With transition-state theory on rev-vdW-DF2//r2SCAN+rVV10, we obtain for the reaction [C8H10O2Si]H* + RuO4 → [C8H10O2Si]ORuO2(OH)* at a full inhibitor layer of trimethoxy(phenyl)silane (bound by SiPh(OMe)3 + H* → SiC8H11O2* + CH4O; 2.1 per nm²) on non-crystalline SiO2 with 4.1 surface OH groups per square nanometer (1.45 nm² supercell, gas pressure 10 Pa) (remark: not checked against measurements; one patch of a glass that a learned potential made; the slab has a lower form; with estimated vibrations) a lg(r_net / s⁻¹) per site, competing pathways excluded, T = 150 °C of -3.9, a lg(r_net / s⁻¹) per site, competing pathways excluded, T = 250 °C of -3.2 and a lg(r_net / s⁻¹) per site, competing pathways excluded, T = 350 °C of -3.0.